Calculated properties

| formula | space group | case | method | remark | result |
|---|---|---|---|---|---|
| amorphous SiO2 surface with 4.1 OH groups per nm² | - | band of the bend of OH bonded to Si (mixed with the antisymmetric Si-O stretch of OH bonded to Si; the 3rd highest in wavenumber of 3 such; one mode per cell) at the reacting site before the step O-H* + (O)2Hf(C5H5)(NMe2)* → (O)3Hf(C5H5)* + HNMe2 (earlier: HfCp(NMe2)3 binds at O-H and loses NMe2 as HNMe2, then the grafted group loses NMe2 as HNMe2 to another O-H), A_cell = 1.5 nm² | r²SCAN+rVV10 | one small patch, and a learned potential made the glass | share of the named motion in the band 58 % |
| Cu(111) (clean surface) | - | O atom (bonded to C and Si; one of 3 alike) of intact adsorbed (3-aminopropyl)triethoxysilane, at a coverage of 0.67/nm² | r²SCAN on r²SCAN+rVV10 geometries | - | Bader charge of O (ground state) -1.40 e; range of the initial-state O 1s shifts over the like atoms (highest less lowest) 0.15 eV |
| amorphous In-Ga-Zn oxide (In:Ga:Zn = 2:3:1) | - | In atom (bonded to 5 O; 3.90 Å from the defect) at an O vacancy with one H 2.5 Å away (charge -1; as H on metal; the missing O was bonded to 2 Ga and 1 Zn; the metals nearest to the vacant site are Ga at 1.4 Å, Zn at 1.6 Å, Ga at 2.9 Å, Ga at 3.4 Å and Zn at 3.4 Å) | r²SCAN | such values missed their lab check, which had only other elements; a learned potential made the glass; metals trap two of the electrons, and in HSE06 such forms are almost never as stable as charge +1 | quadrupole coupling C_Q of ¹¹⁵In 124 MHz; field-gradient asymmetry η 0.58 |
| 4H-SiC | No. 186 | O at an interstitial site adjacent to a Be dopant on a Si site, 4H polytype, charge 0, Cs symmetry, atom: the defect's O, with 1 Be and 2 C as neighbours | r²SCAN | - | single-atom (Einstein) wavenumber (stiffest axis, with all other atoms held) 768 cm-1; single-atom (Einstein) wavenumber (middle axis, with all other atoms held) 478 cm-1; single-atom (Einstein) wavenumber (softest axis, with all other atoms held) 273 cm-1 |
| Dy2O3 | No. 206 | Ag at an interstitial site | DD-RSH-CAM | this charge state isn't settled | distance from the Ag atom to its nearest neighbour, O (charge -3) 2.38 Å |
| monoclinic HfO2 | No. 14 | Cu at an interstitial site adjacent to a C dopant on an O site, charge 0, spin 1/2, on the O site with 4 Hf at a mean 2.20 Å, about C1 symmetry, nucleus: C with 1 Cu at 1.87 Å and 4 Hf at 2.20 to 2.33 Å, part of the defect and with the most spin | r²SCAN on HSE06 geometries | in a test radical the isotropic part was over 25% off the all-electron value | isotropic ¹³C hyperfine coupling a 85.2 MHz; axial ¹³C hyperfine coupling b (A∥ = a + 2b) 54.2 MHz |
| Sn_6/1T-SnS2 (monolayer) | - | no reaction with the surface | GGA-PBEsol | the same calculation in r2SCAN+rVV10 missed its lab check | energy of the heaped or upright form less the flat-lying form 0.04 eV |
| product complex of the gas-phase protolysis Ni(CH2CHCH2)Cp + CH3CH(CH3)OH → Ni(CH3CH(CH3)O)Cp + CH3CHCH2 | - | singlet state | ωB97M-V//ωB97X-D3(BJ) | not checked against measurements | enthalpy at 298 K relative to the separated reactants -5.7 kJ/mol |
| cubic Sc2O3 | No. 206 | Ar at an interstitial site | HSE | the guest may have taken a host atom's site | distance from the Ar atom to its nearest neighbour, Sc (charge +2) 2.44 Å |
| β-Ga2O3(-201) capped with amorphous Al2O3 | - | O atom (bonded to 4 Ga at 1.93 to 2.07 Å; 4.6 Å from the defect's centre; 1.6 Å into the β-Ga2O3 from the interface) at an O vacancy (charge +2; 6.0 Å into the β-Ga2O3 from the interface) in a stack | r²SCAN ΔSCF on HSE06 geometries | atoms' shifts narrowly missed their lab check; one small model of the interface; the glass has partly ordered | core-level O 1s binding-energy shift (relative to the same atom without the defect) 1.04 eV |
| periclase (MgO) | - | Ti dopant on a Mg site adjacent to a B dopant on a Mg site, minimum-energy configuration at every charge state | r²SCAN | the supercell may bias an open shell's anisotropy; not checked against measurements | slope of the formation energy with tensile biaxial strain in the (001) plane (charge +1, Fermi level at the valence band top, minimum over orientations) -102 meV/%; slope of the formation energy with tensile biaxial strain in the (001) plane (charge +1, Fermi level at the valence band top, maximum over orientations) -85 meV/%; slope of the formation energy with tensile strain under uniaxial stress along [110] (charge +1, Fermi level at the valence band top, minimum over orientations) -74 meV/%; slope of the formation energy with tensile strain under uniaxial stress along [110] (charge +1, Fermi level at the valence band top, maximum over orientations) -7 meV/% |
| amorphous Ga-Zn oxide (Ga:Zn = 1:5) | - | O atom (bonded to 2 Ga and 1 Zn; 3.88 Å from the defect) at interstitial H (charge +1; as a hydroxyl; nearest metals Zn at 2.5 Å, Zn at 2.6 Å, Zn at 2.6 Å, Zn at 2.7 Å and Zn at 2.7 Å) | HSE06 on r²SCAN geometries | such values missed their lab check; a learned potential made the glass; includes a lasting rearrangement of the glass | quadrupole coupling C_Q of ¹⁷O 6.22 MHz |